DFT (r2SCAN) run on Ba2Ta5O9 [P4/mmm] finished: density of states within about 0.4 eV of the Fermi energy = 0.138 states/eV per atom
HSEsol run on TiRhP [P31m] finished: density of states within about 0.4 eV of the Fermi energy = 0.405 states/eV per atom
SOGGA run on Pd5SnTe2, neutral Te_Pd defect (12-fold site) in a sheet, 32-atom host supercell finished: density of states within about 0.4 eV of the Fermi energy = 0.589 states/eV per atom
DFT (r2SCAN) run on cubic TaCo2 intermetallic [Fd-3m], Na replacing Co, 1 in every 16 substituted finished: density of states within about 0.4 eV of the Fermi energy = 1.072 states/eV per atom, near-EF spin polarization = -3.09 %, total spin magnetic moment of the cell = 21.29 μB, max. atomic spin moment ms = 1.364 μB
HSE12s run on Pd2Se3 [R-3c], neutral Pd vacancy, 30-atom cell finished: density of states within about 0.4 eV of the Fermi energy = 0.404 states/eV per atom
r2SCAN+rVV10 run on ZrRuPdGa [I-4m2], neutral Ru-on-Pd antisite, 32-atom cell finished: density of states within about 0.4 eV of the Fermi energy = 0.346 states/eV per atom
DFT (PBEsol) run on rhombohedral MoAl5 intermetallic [R-3c], Bi replacing Al (next to 10 Al and 2 Mo), 2.5% Bi substitution finished: density of states within about 0.4 eV of the Fermi energy = 0.316 states/eV per atom
DFT (r2SCAN) run on MgLaRhSi2 [I-4m2], Bi substituting for Si, 1 in 10 finished: density of states within about 0.4 eV of the Fermi energy = 0.414 states/eV per atom